Calculated properties

Mg4HgZnO6 [C2/m] | HSE06 | mean bond length between the Hg site and its 6 nearest neighbours: 2.334 Å
K₂HgPbO₄ [P2/m] | HSE06 | mean bond length between the Hg site and its 6 nearest neighbours: 2.418 Å